Simulation summary

We ran r2SCAN meta-GGA on a N_i-Bi_Si pair in Si (in its lowest form at each charge) and found that its relaxation volume (charge state +2, electron reservoir at the VBM) is 23.0 Å^3, its relaxation volume in charge state +2 with the Fermi level at the conduction band minimum is 17.3 Å^3, its min. slope of formation energy vs. (001) biaxial tensile strain across orientational variants of the defect, q = +2, EF = VBM is -256 meV/%, its largest (most positive) strain derivative of the formation energy among defect orientations, (001) biaxial tension, charge state +2, Fermi level at the valence band maximum is -15 meV/%, its lowest slope of formation energy vs. tensile strain among defect orientations, uniaxial stress along [110], charge +2, Fermi level at the valence band maximum is -145 meV/% and its max. dE_f/dε over orientations (uniaxial stress ∥ [110], tensile ε > 0, q = +2, EF = E_VBM) is 62 meV/%.
We ran HSE06 hybrid DFT on a N_O-In_Zn pair in OZn (in its lowest form at each charge) (remark: not checked against measurements) and found that its defect relaxation volume for q = 0 is 7.6 Å^3, its slope of the defect formation energy versus biaxial strain in the (001) plane (tensile positive) for charge state 0 is -79 meV/% and its strain coefficient of the formation energy for uniaxial stress along [100], tension positive, charge state q = 0 is -22 meV/%.
We ran HSE06 hybrid DFT on a Zn_Ga-Ti_Ga pair in monoclinic Ga2O3 (in its lowest form at each charge) (remark: not checked against measurements) and found that its defect relaxation volume for q = 0 is 4.7 Å^3, its slope of the defect formation energy versus biaxial strain in the (001) plane (tensile positive) for charge state 0 is -76 meV/% and its strain coefficient of the formation energy for uniaxial stress along [100], tension positive, charge state q = 0 is -16 meV/%.
We ran HSEsol on Mg_B in BN in F-43m, No. 216 (in its lowest form at each charge) (remark: not checked against measurements) and found that its defect relaxation volume for q = 0 is 9.7 Å^3, its slope of the defect formation energy versus biaxial strain in the (001) plane (tensile positive) for charge state 0 is -387 meV/%, its lowest slope of formation energy vs. tensile strain among defect orientations, uniaxial stress along [110], charge 0 is -214 meV/% and its maximum ∂E_form/∂ε over orientations, uniaxial tension along [110] with lateral relaxation, charge state 0 is -179 meV/%.
When a Li_Al-Ca_Al pair in AlN (in its lowest form at each charge) is calculated with DD-r2SCAN (remark: the pair may not be bound; not checked against measurements), the relaxation volume (charge state -3, electron reservoir at the VBM) is 16.2 Å^3, the relaxation volume in charge state -3 with the Fermi level at the conduction band minimum is -4.9 Å^3, the formation energy shift per percent of tensile biaxial (001) strain, q = -3, at EF = EV is -763 meV/%, the lowest slope of formation energy vs. tensile strain among defect orientations, uniaxial stress along [100], charge -3, Fermi level at the valence band maximum is -273 meV/% and the max. dE_f/dε over orientations (uniaxial stress ∥ [100], tensile ε > 0, q = -3, EF = E_VBM) is -271 meV/%.
We ran RPBE on Cl trapped at a vacancy in Fe in Im-3m (ferromagnetic, Cl next to 14 Fe) (remark: rough, from a coarse k-mesh) and found that its trace of the relaxation volume tensor is 9.0 Å^3.
When a Ca_Ga-Be_Ga pair in GaN (in its lowest form at each charge) is calculated with HSE06 hybrid DFT (remark: not checked against measurements), the relaxation volume (charge state -1, electron reservoir at the VBM) is 3.5 Å^3, the relaxation volume in charge state -1 with the Fermi level at the conduction band minimum is -2.6 Å^3, the formation energy shift per percent of tensile biaxial (001) strain, q = -1, at EF = EV is -66 meV/%, the lowest slope of formation energy vs. tensile strain among defect orientations, uniaxial stress along [100], charge -1, Fermi level at the valence band maximum is -32 meV/% and the max. dE_f/dε over orientations (uniaxial stress ∥ [100], tensile ε > 0, q = -1, EF = E_VBM) is -16 meV/%.
We ran HSE06 hybrid DFT on S on O's site next to Sn on Si's site in α-quartz SiO2 in P3221 (in its lowest form at each charge) (remark: not checked against measurements) and found that its relaxation volume (charge state +1, electron reservoir at the VBM) is 22.9 Å^3 and its relaxation volume in charge state +1 with the Fermi level at the conduction band minimum is 39.7 Å^3.
When a Ga_In-C_O pair in c-In2O3 (in its lowest form at each charge) is calculated with r2SCAN meta-GGA (remark: not checked against measurements), the relaxation volume (charge state +3, electron reservoir at the VBM) is 17.8 Å^3 and the relaxation volume in charge state +3 with the Fermi level at the conduction band minimum is 34.0 Å^3.
We ran HSE06 hybrid DFT on Nb on Zr's site next to Sr on Zr's site in monoclinic ZrO2 in P21/c (in its lowest form at each charge) (remark: not checked against measurements) and found that its relaxation volume (charge state -2, electron reservoir at the VBM) is 10.2 Å^3 and its relaxation volume in charge state -2 with the Fermi level at the conduction band minimum is 11.3 Å^3.
We ran r2SCAN meta-GGA on vanadium incorporated on the silicon sublattice neighboring magnesium incorporated on the silicon sublattice in 4H-CSi (in its lowest form at each charge) (remark: not checked against measurements) and found that its defect relaxation volume for q = 0 is 9.5 Å^3, its slope of the defect formation energy versus biaxial strain in the (001) plane (tensile positive) for charge state 0 is -254 meV/%, its lowest slope of formation energy vs. tensile strain among defect orientations, uniaxial stress along [100], charge 0 is -156 meV/% and its maximum ∂E_form/∂ε over orientations, uniaxial tension along [100] with lateral relaxation, charge state 0 is -74 meV/%.
When Pd on Ge's site in rutile GeO2 in P42/mnm (in its lowest form at each charge) is calculated with r2SCAN meta-GGA (remark: not checked against measurements), the defect relaxation volume for q = 0 is 4.0 Å^3, the slope of the defect formation energy versus biaxial strain in the (001) plane (tensile positive) for charge state 0 is -38 meV/% and the strain coefficient of the formation energy for uniaxial stress along [100], tension positive, charge state q = 0 is -10 meV/%.
When Sn_i in bixbyite O3Y2 (in the lowest form on its migration path) is calculated with r2SCAN meta-GGA (remark: an unsure charge correction; not checked against measurements), the relaxation volume (charge state +4, electron reservoir at the VBM) is 14.8 Å^3 and the relaxation volume in charge state +4 with the Fermi level at the conduction band minimum is 32.2 Å^3.
When a N_O-Al_Si pair in sinoite (N2OSi2) (in its lowest form at each charge) is calculated with r2SCAN meta-GGA (remark: the pair may not be bound; not checked against measurements), the relaxation volume (charge state -2, electron reservoir at the VBM) is 12.9 Å^3, the relaxation volume in charge state -2 with the Fermi level at the conduction band minimum is -8.4 Å^3, the formation energy shift per percent of tensile biaxial (001) strain, q = -2, at EF = EV is -223 meV/% and the strain derivative of the defect formation energy under uniaxial tension along [100], charge state -2, Fermi level at the VBM is -148 meV/%.
We ran DD-r2SCAN on Mg_In in InP (in its lowest form at each charge) and found that its relaxation volume (charge state -1, electron reservoir at the VBM) is -2.8 Å^3, its relaxation volume in charge state -1 with the Fermi level at the conduction band minimum is -16.9 Å^3, its formation energy shift per percent of tensile biaxial (001) strain, q = -1, at EF = EV is 11 meV/% and its strain derivative of the defect formation energy under uniaxial tension along [110], charge state -1, Fermi level at the VBM is 6 meV/%.
When a V_Ti-C_i pair in Si2Ti in Fddd, No. 70 (in a hole beside the vacant site, with a the shortest axis and c the longest) is calculated with r2SCAN meta-GGA, the point-defect relaxation volume from a 192-site supercell calculation is 0.8 Å^3, the distance from the point-defect atom to the closest silicon atom is 1.89 Å, the C–vacancy-centre distance is 2.71 Å and the Bader charge of the C defect atom is -2.74 e.